Simulation summary

* Sc4V2O9 (scandium vanadium oxide) in P-3c1, #165, (11-20)-oriented surface: DFT (r2SCAN) surface energy γ 1.5 J m⁻²
* IrPd2Be3 intermetallic in P4/mmm, #123: DFT (r2SCAN) atomic volume 11 Å³/atom
* Zr2N (zirconium nitride) in P42/mnm, #136: DFT (r2SCAN) r²SCAN adsorption energy of H -1.30 eV
* Sr7CuZr8(BO3)16 in P1, #1: r2SCAN0 (remark: the magnetic order is undecided) net magnetic moment μ 0.0 Bohr magnetons per atom
* chalcopyrite cadmium tin diarsenide: DFT (r2SCAN) atomic volume 28 Å³/atom
* YCuOSe in P4/nmm, #129, (1 0 2)-oriented surface: DFT (r2SCAN) VBM depth below vacuum 4.0 eV
* Ta18HgGe11 in C2: DFT (r2SCAN) mass density 14.12 g cm⁻³, ΔE vs. competing phases 131 meV per atom, atomization energy per atom 6.48 eV atom⁻¹, density of states at the Fermi level 0.48 per eV per atom
* BaSr7Mn4Ge8O4S24 in Cm, #8: DFT (r2SCAN) E_f -1.5 eV atom⁻¹
* Ta2BeB (tantalum beryllium boride) in P21/m, #11: DFT (r2SCAN) net magnetic moment μ 0.0 Bohr magnetons per atom
* hafnium germanate (HfGeO4) in I41/a, #88, (0 0 1)-oriented surface: HSE06, as a correction to r2SCAN+rVV10 HSE06-calculated ionization energy (IE) 8.85 eV, depth of the HSE06 conduction band minimum below the vacuum level 2.60 eV
* alpha-barium fluorozirconate: r2SCAN+rVV10 shear modulus 20 GPa, Young modulus 54 GPa
* ScTi2Pb intermetallic in Cmcm, #63: DFT (r2SCAN) shear modulus 52 GPa, Young modulus 130 GPa